[DFT-PBEsol] MnPSe4 in C2/m, #12, sheet, 2 layers: magnetic moment = 0.37 Bohr magnetons per atom
[MVS] B2 CoTi: density of electronic states g(E) within roughly 0.4 eV on either side of the Fermi level = 0.723 states/eV per atom, spin polarization near the Fermi level = 63.11 %, largest single-site spin moment (m_max) = 1.395 μ_B
[PBEsol+D3(BJ)] (100)-oriented AgCsBr2 surface in P4/nmm, #129, 10.4 Å film: CBM depth below vacuum = 3.34 eV
[DFT-HSE06] Hf3N2O3 in Cmc2_1, #36: unit cell dimension a = 3.941 Å, b = 10.63 Å, c = 10.71 Å
[DFT-PBEsol] Sc4SbTe3 in Cmmm, #65: density of electronic states g(E) within roughly 0.4 eV on either side of the Fermi level = 0.646 states/eV per atom
[DFT-HSE06] (100)-oriented MoZr2Ge2 surface in P4/mbm, #127, 10.2 Å film: electron work function = 3.96 eV
[DFT-r2SCAN] NbO2 in P21/c: unit cell dimension a = 5.690 Å, b = 4.844 Å, c = 5.701 Å, density ρ = 5.900 g/cm^3, average nearest-neighbor distance = 1.952 Å, angle between the a and c axes of the conventional cell = 116.5 ° [expt.: NbO2 (I41/a): density = 5.9 g/cm³ (single crystal, 293 K)]
[PBEsol+SOC] SrCuCo2F8 in Cmmm: calculated band gap E_g = 0.00 eV
[DFT-r2SCAN] stannite-type HgCu2GeS4, manganese replacing copper (Mn_Cu), 1 in 8: unit cell dimension a = 5.586 Å, c = 10.43 Å, average bond length at the dopant site (4 nearest neighbors) = 2.408 Å, relative change in mean atomic volume = 2.245 %
[MS1] In2Te in Cmcm: density of electronic states g(E) within roughly 0.4 eV on either side of the Fermi level = 0.346 states/eV per atom
[rVV10+SOC] (110)-oriented AlAuTi surface in I4mm, #107, 10.4 Å film: electron work function = 4.46 eV
[DFT-r2SCAN] K2BC3N3 in Fdd2, #43, selenium replacing nitrogen (Se_N) (4-fold site), 1 in 12: cell spin magnetic moment = 1 μ_B, largest single-site spin moment (m_max) = 0.336 μ_B